| crystal | case | theory | remark | result |
|---|---|---|---|---|
| S-doped Σ3 (111)[1-10] symmetric tilt grain boundary of fcc Cu | 0.66 nm² per solute atom | DFT-PBEsol | only its sign in r2SCAN was checked against measurements | Δ(2γ_int) per solute atom in the Rice-Wang model, solute in the as-cleaved position (negative = embrittling) -1.37 eV |
| B-doped Σ5 (310)[001] symmetric tilt grain boundary of bcc Mo | 0.78 nm² per solute atom | RPBE | only its sign in r2SCAN was checked against measurements | Rice-Wang strengthening energy per solute atom (positive = strengthening, negative = embrittling), solute in its most stable site on either fracture surface 0.46 eV |